{"formula": "rhombohedral LaAlO3", "sg": "R-3c", "case": "Mn on Al's site", "xc": "r²SCAN with HSE06 band edges", "remark": "this method missed its lab check on levels", "zero-phonon line for hole capture in charge state 0 [eV]": 3.12, "Franck–Condon shift for hole capture at charge 0 [eV]": 1.17, "average phonon energy for hole capture in charge state 0 [meV]": 75, "lower limit on the Huang–Rhys factor for hole capture by a center of charge 0": 15.6, "classical activation energy for non-radiative capture of a hole by the defect with charge 0 [eV]": 0.80, "emission bandwidth at 300 K for hole capture by a center of charge 0 [eV]": 0.74}
{"formula": "ordered Mg0.5Zn0.5O", "sg": "Pmc2_1, #26", "case": "Re(Mg), ordered alloy", "xc": "HSE06 hybrid DFT", "zero-phonon line for hole capture in charge state +2 [eV]": 2.05, "Franck–Condon shift for hole capture at charge +2 [eV]": 1.01, "average phonon energy for hole capture in charge state +2 [meV]": 71, "lower limit on the Huang–Rhys factor for hole capture by a center of charge +2": 14.2, "classical activation energy for non-radiative capture of a hole by the defect with charge +2 [eV]": 0.27, "PL band maximum ħω_max for radiative capture of a VBM hole in charge state +2 [eV]": 1.04}